First-principles data

Formula	Symmetry	Functional	V/N [A^3/atom]
Y3Zn3Ga8	Immm	r2SCAN	18.2